First-principles data

ωB97X-D3(BJ) gives the gas-phase reaction TaCl5 + CH3CH2OH → Ta(CH3CH2O)Cl4 + HCl a r(Ta–Cl) of the reacting bond in the first reactant of 2.27 Å, a Ta-Cl Mayer BO (reacting bond, reactant 1) of 1.22, a q_Hirshfeld(Ta) in the first reactant of 0.61 e, a length of the hydrogen–oxygen bond that reacts in the second reactant of 0.96 Å and a H–O Mayer bond order in the second reactant (reacting bond) of 0.98.